DFT results

With DFT (PBEsol), we obtain for an antimony dopant on a tantalum site (Sb_Ta) in Ta2NbN3 (P6_3/mmc, #194) (1 out of 16) a substitution energy of 5.78 eV. With hybrid DFT (HSE06), we obtain for a strontium dopant on a potassium site (Sr_K) in KLaO2 (P6_3/mmc, #194) (1 out of 8) (remark: doubtful: it includes the strain energy of another functional's geometry) a substitution energy of 0.66 eV. With DFT (PBEsol), we obtain for a zirconium dopant on a hafnium site (Zr_Hf) in β-HfMo2O8 (C2/c, #15) (1 out of 4) a substitution energy of 0.10 eV. Calculations on an antimony dopant on a tin site (Sb_Sn) in PbSnS2 (P-1, #2) (1 out of 8) with hybrid DFT (HSE06) (remark: doubtful: it includes the strain energy of another functional's geometry) yield a substitution energy of 0.97 eV. With vdW-DF-cx, we obtain for a germanium dopant on a gallium site (Ge_Ga) in LaAuGa2 (R-3m, #166) (1 out of 16) (remark: doubtful: it includes the strain energy of another functional's geometry) a substitution energy of -0.06 eV. With DFT (r2SCAN), we obtain for an iodine dopant on a chlorine site (I_Cl) (site 2 of 4) in Sc5CCl8 (C2/m, #12) (1 out of 16) a substitution energy of 1.59 eV. Calculations on La substituting for Y (next to 3 N) in Y8CN3 (R-3m) (1 in 32) with r2SCAN+SOC yield a substitution energy of 0.52 eV. With DFT (r2SCAN), we obtain for O substituting for N (site 2 of 3) in Ti3VCN3 (R3m) (1 in 12) a substitution energy of -1.98 eV. Calculations on a zinc dopant on a gallium site (Zn_Ga) in H3GaNF3 (C2, #5) (1 out of 6) with DFT (PBEsol) (remark: doubtful: it relaxed to a cell whose proportions differ from the given one's by over 8%) yield a substitution energy of 3.61 eV. With hybrid DFT (HSE06), we obtain for a germanium dopant on a silicon site (Ge_Si) (4-fold site) in Sr2MgPd4Si3 (P-4m2, #115) (1 out of 12) a substitution energy of -0.18 eV. Calculations on a zinc dopant on a nickel site (Zn_Ni) (site 3 of 4) in CaY3Ni8 (Cm, #8) (1 out of 24) with DFT (r2SCAN) yield a substitution energy of -0.12 eV. With DFT (r2SCAN), we obtain for a germanium dopant on a titanium site (Ge_Ti) in LiNbO3-type MgTiO3 (R3c, #161) (1 out of 8) a substitution energy of 4.76 eV.